Simulation summary

r2SCAN+D3(BJ)+SOC gives a neutral silicon monovacancy (VSi) (site 3 of 8) in Si2CGe (Cm) (48-atom simulation cell, with respect to the elemental phases) (remark: doubtful: it includes the strain energy of another functional's geometry) a formation enthalpy of -1.17 eV.

DFT-LDA gives neutral antisite arsenic on the phosphorus sublattice (AsP) (site 2 of 2) in Ga6P4SbAs (C222) (48-atom simulation cell, with respect to the elemental phases) (remark: doubtful: it includes the strain energy of another functional's geometry) a formation enthalpy of 0.06 eV.

vdW-DF3-opt1 gives a neutral rhodium monovacancy (VRh) in CaRhCu4 (F-43m) (24-atom simulation cell, with respect to the elemental phases) (remark: doubtful: it includes the strain energy of another functional's geometry) a formation enthalpy of 0.96 eV.

HSE06 hybrid DFT gives a neutral silicon monovacancy (VSi) in TiRh2Si (I4/mmm) (32-atom simulation cell, with respect to the elemental phases) (remark: doubtful: it includes the strain energy of another functional's geometry) a formation enthalpy of 2.66 eV.

GGA-PBEsol gives a neutral titanium monovacancy (VTi) (15-fold site) in Ti3GeN (Cmcm) (30-atom simulation cell, with respect to the elemental phases) a formation enthalpy of 3.51 eV.

HSE06 hybrid DFT gives a neutral copper monovacancy (VCu) (site 2 of 3) in Cu2O3 (Cmmm) (in the copper-rich limit, using a cell of 30 atoms) (remark: doubtful: it includes the strain energy of another functional's geometry) a formation enthalpy of 4.18 eV.

GGA-PBEsol predicts that a neutral Ga-on-P antisite in Ga7P2As5 (I-4m2) (28-atom cell, from the pure elements) has a formation enthalpy of 2.22 eV.

HSE06+D3(BJ) predicts that neutral antisite antimony on the tellurium sublattice (SbTe) in Sb4Te2S (R-3m) (28-atom simulation cell, with respect to the elemental phases) (remark: doubtful: it includes the strain energy of another functional's geometry) has a formation enthalpy of 0.49 eV.